Simulation summary

Task: estimate the HSE06+D3 result for SiSbSe3 (space group R-3).
Answer: computed bandgap energy 1.14 eV

Q: What does GGA-PBEsol give for Cs2GeF2Cl4 (space group I4/mmm)?
A: The computed bandgap energy is 3.03 eV.

Q: What does HSE give for Y2SSeH2 (11-20) (space group P-3m1) (3.8 Å thick film)?
A: The computed bandgap energy is 2.33 eV.

Task: estimate the HSE result for CuAgZnSiTe4 (space group C2).
Answer: computed bandgap energy 0.99 eV

Q: What does HSE give for the (11-20) surface of Ba2ZnAl (space group R3m) (4.5 Å film)?
A: The computed bandgap energy is 0.00 eV.

Task: estimate the PBEsol+DMFT result for CoPdSb2 (space group P-3m1).
Answer: computed bandgap energy 0.00 eV

Q: What does DSH give for WMoSTe2Se (space group Pm)?
A: The computed bandgap energy is 1.41 eV.

Q: What does GW (G₀W₀@PBEsol) give for Au2GeO3 (space group Cc)?
A: The computed bandgap energy is 1.53 eV.